According to B3LYP-D4/C-PCM with 12 explicit outer waters, [CrF(H2O)5]2+ in water (octahedral structure, 2S + 1 = 4) has a mean bond length from Cr to F of 1.871 Å, a mean bond length from Cr to water of 2.014 Å, a number of hydrogen bonds donated to the outer waters of 10 and a number of hydrogen bonds accepted from the outer waters of 3.